First-principles data

An inhibitor layer of acetone (bound by acetone → C3H5O* + ½ H2) on clean (110) surface of tungsten (1.48 nm² cell, 0.7 molecules per nm²) was studied in r²SCAN+rVV10, where its mean length of the C-W bonds to the surface equals 2.33 Å, its mean length of the O-W bonds to the surface equals 2.14 Å, its mean Bader charge of a molecule's largest adsorbed fragment equals -1.16 e and its change in the cell's dipole moment from the uninhibited surface (positive if its positive end points outward) equals 0.35 e Å.